Task: estimate the PBE+D3 result for Bi2Te3 [R-3m].
Answer: theoretical energy gap 0.23 eV
Measurements on Bi2Te3 (R-3m) find a band gap of 0.14 eV (300 K, optical absorption).

Task: estimate the DFT-r2SCAN result for Mg3SSe2 (100) [I-4m2, No. 119] (6.2 Å thick layer).
Answer: theoretical energy gap 3.21 eV

Task: estimate the DFT-PBEsol result for the (100) surface of BiSi2NbO8 [I-4m2] (6.8 Å film).
Answer: theoretical energy gap 2.17 eV

Task: estimate the DFT (LDA) result for a thin (110)-oriented layer of tungsten dioxide (WO2) (about 10 Å thick, with selenium in place of the outermost oxygen).
Answer: theoretical energy gap 0.00 eV